r2SCAN molecular dynamics gives one impact of a neutral 25 eV H atom on amorphous SiO2 with a free OH surface concentration of 1.4 × 10¹⁴ cm⁻² (target at 0 K, bombarded at normal incidence, line of incidence 0.34 Å from O (0.6 Å below the surface) and 1.46 Å from Si (1.2 Å below), depth zero at the highest host atom, negative on the vacuum side) (remark: one trajectory, not a mean; a learned potential made the glass) an Ek(slab) after 88.9 fs of 2.06 eV.

r2SCAN molecular dynamics gives one impact of a neutral 50 eV Ar atom on chlorinated monoclinic HfO2(-111), with 2.3 terminal Cl and 6.9 bridging Cl per nm² (incident along the normal, aimed at a point 0.1 Å from the highest Hf atom, on a line that passes 0.10 Å from Hf at the top and 1.27 Å from O 1.5 Å below the top, slab at 0 K, depths below the host's highest atom, negative above it) (remark: one trajectory, not a mean) an Ek(slab) after 0.8 fs of 0.00 eV, an Ek(slab) after 5 fs of 0.00 eV, an Ek(slab) after 9.2 fs of 0.00 eV, an Ek(slab) after 13.4 fs of 0.06 eV, an Ek(slab) after 17.8 fs of 0.49 eV and an Ek(slab) after 22.7 fs of 2.36 eV.

r2SCAN molecular dynamics gives one impact of a neutral 25 eV Cl atom on bromine-terminated silicon (100) in the 2×1 reconstruction (one Br at each end of every dimer) (polar angle 0°, aim 0.1 Å from highest Si, trajectory clearing Br at 2.1 Å above the top by 0.77 Å and Si at the top by 0.10 Å, T_slab = 0 K, depth origin at the host's highest atom, positive downward) (remark: one trajectory, not a mean) an Ek(slab) after 31.7 fs of 11.97 eV, an Ek(slab) after 40.2 fs of 13.26 eV, an Ek(slab) after 66.3 fs of 18.48 eV, an Ek(slab) after 96 fs of 13.22 eV, an Ek(slab) after 110.3 fs of 11.20 eV and an Ek(slab) after 139.1 fs of 10.41 eV.